DFT results

Within r2SCAN, vacancy-mediated aluminum diffusion in Cu [Fm-3m, no. 225] (on Cu's site, paired with a vacancy of Cu) is found to have a Bader charge of Al in the lowest-energy configuration of 1.70 e, a local magnetic moment on Al in the most stable configuration of 0.0 Bohr magnetons, a ΔV_rel (ground state) of -1.2 Å3 and a shortest Al–Cu interatomic distance in the most stable configuration of 2.51 Å. An Al atom (bonded to 3 C, and to O and Al of the surface) of intact adsorbed AlEt3 on clean α-Al2O3(0001) (coverage 0.73 per nm²) was studied in r2SCAN on r2SCAN+rVV10 geometries (remark: at best metastable, as a reacted form is lower), where its Q_Bader of Al (ground state) equals 2.33 e, its Bader charge on core-ionised Al, counting the hole's positive charge equals 2.32 e and its adsorbate Bader electron gain in the core-hole state (overstates charge transfer) equals 0.22. Within r2SCAN on r2SCAN+rVV10 geometries, an Al atom (bonded to 2 C and Cl) of intact adsorbed AlMe2Cl on clean Al(111) surface (coverage 0.91 per nm²) is found to have a Q_Bader of Al (ground state) of 1.97 e, a Bader charge on core-ionised Al, counting the hole's positive charge of 1.33 e and an adsorbate Bader electron gain in the core-hole state (overstates charge transfer) of 1.21. Within r2SCAN, gallium replacing aluminum (Ga_Al) in wurtzite AlN (charge 0, atom: Al with 4 N at 1.88 to 1.90 Å, 3.1 Å from the defect) is found to have a QTAIM atomic charge of Al in the ground state of 2.41 e and a change in Al Bader charge relative to the perfect crystal of 0.00 e. A surface Al atom (bonded to 6 Ni and 2 Al, and to F and C of the adsorbate; 0.5 Å above the adsorbate-free surface's top heavy atom) beside reacted CF (split into C (on Al and Ni) and F (on Al)) on pristine NiAl(110) (coverage 1.08 per nm²) was studied in r2SCAN on r2SCAN+rVV10 geometries (remark: other products may be lower), where its Q_Bader of Al (ground state) equals 2.08 e and its Bader charge on core-ionised Al, counting the hole's positive charge equals 1.31 e. A surface Al atom (bonded to 6 Ru and 3 Al, and to S of the adsorbate; 0.1 Å above the adsorbate-free surface's top heavy atom) beside intact adsorbed SOCl2 on pristine RuAl(110) (coverage 1.00 per nm²) was studied in r2SCAN on r2SCAN+rVV10 geometries (remark: partly dissociated, with a bond stretched by over 18%; at best metastable, as a reacted form is lower), where its Q_Bader of Al (ground state) equals 1.81 e and its Bader charge on core-ionised Al, counting the hole's positive charge equals 0.47 e. Within r2SCAN on r2SCAN+rVV10 geometries, an Al atom (bonded to 3 O, and to O of the surface) of intact adsorbed Al(OMe)3 on α-cristobalite SiO2(101) with 4.9 single silanols per nm² (coverage 0.61 per nm²) is found to have a Q_Bader of Al (ground state) of 2.48 e, a Bader charge on core-ionised Al, counting the hole's positive charge of 2.96 e and an adsorbate Bader electron gain in the core-hole state (overstates charge transfer) of 0.14. An Al atom (in C4H10AlO; bonded to O and C, and to 2 O of the surface) of reacted AlMe2(OiPr) (split into C4H10AlO (on Mo and O) and CH3 (on Mo)) on (110) surface of molybdenum with a 2×1 superstructure of oxygen in threefold hollows at half-monolayer coverage (coverage 0.89 per nm²) was studied in r2SCAN on r2SCAN+rVV10 geometries (remark: other products may be lower), where its Q_Bader of Al (ground state) equals 2.40 e, its Bader charge on core-ionised Al, counting the hole's positive charge equals 2.70 e and its adsorbate Bader electron gain in the core-hole state (overstates charge transfer) equals 0.47.